When Zr6ReOs2 (I4/mmm, #139) is calculated with revTPSS, the volume is 19 Å³/atom.